Formula  Symmetry  Functional  Result
LiDyO2 (lithium dysprosium oxide)  P21/c  r2SCAN  electron effective mass m_e* at 8° to [10−1] 0.39 m_e; electron effective mass along the b axis 0.52 m_e; electron effective mass m_e* at 9° to [101] 0.55 m_e
C26H24N6O8  P-1  r²SCAN + spin-orbit coupling  valence-band spin splitting Δ_v 0.00 meV; valence-band spin-splitting constant 0.00 eV Å; conduction band spin-splitting energy 0.00 meV; CB spin-splitting coefficient α 0.00 eV Å
Tl3V5O14 (thallium vanadium oxide)  P31m  r2SCAN  density-of-states mass of conduction electrons 6.8 m_e; effective density of states in the conduction band at 300 K 4.4e+20 per cm³; energy difference between the first and second conduction bands 0.00 eV; hole eff. mass 2.4 m_e; hole density-of-states effective mass 6.5 m_e; N_V (300 K) 4.2e+20 per cm³
Ca3IrN3 (calcium iridium nitride)  P63/m  r2SCAN  ΔH_f -0.8 eV/atom
intermetallic Ba2Mg5Zn12  R-3m  r2SCAN  Ba-5d N(E_F) per eV per Ba atom 0.86; Zn-3d N(E_F) per eV per Zn atom 0.004
La2Rh4GeSb3  P-4m2  r2SCAN  5d orbital population per La atom (occupied states) 2.2; DOS-weighted average of E − E_F over occupied La 5d states -2.46 eV; 4f orbital population per La atom (occupied states) 0.2; DOS-weighted average of E − E_F over occupied La 4f states -1.83 eV; 4d orbital population per Rh atom (occupied states) 8.4; DOS-weighted average of E − E_F over occupied Rh 4d states -2.67 eV
CaNiSi3 (calcium nickel silicide)  I4mm  r2SCAN  L* value 76; CIELAB a* (+ red, − green) 0.00; b* value -5; chroma in the CIE L*a*b* colour space 5
intermetallic La5RuSn2  Pbam  r2SCAN  mean La Bader volume 27.0 Å^3; mean Ru Bader volume 34.4 Å^3; mean Sn Bader volume 43.0 Å^3